Simulation summary

Formula  Case  Theory  Remark  Result
a-HfO2 (6.7 OH/nm²) after dissociative adsorption of MoOCl4 into MoOCl3* and Cl*  reaction MoOCl3* + H2 → MoHCl3(OH)* (with further changes of bonds), surface cell area 1.19 nm², p = 10 Pa  transition-state theory on rev-vdW-DF2//r2SCAN+rVV10  not checked against measurements; one patch of a glass that a learned potential made; other bonds change too; the precursor's own reaction is doubtful; the product can fall back, so it assumes a further step that takes 1 s; the reference surface relaxed to a lower form; with estimated vibrations  log10 of the net rate per site in s⁻¹, ignoring competing reactions (150 °C) -18.3; log10 of the net rate per site in s⁻¹, ignoring competing reactions (250 °C) -14.5; log10 of the net rate per site in s⁻¹, ignoring competing reactions (350 °C) -13.7; log10 of the net rate per site in s⁻¹, ignoring competing reactions (450 °C) -13.5
θ-CuAl2(110) homojunction with Al/Al2 terminations and an interfacial O coverage of 27.8 atoms nm⁻²  sequence from the lowest layer up, close-packed atomic rows parallel to each other  r2SCAN + Landauer transport  this method missed its lab check on sharp joins of pure metals; an idealized interface; may not be converged; tunneling, so only an order of magnitude; a lower structure may exist  specific resistance 365 fΩ m²; mean electron reflection probability 99.7 %; Landauer conductance per area 0.002730 ×10¹⁵ S/m²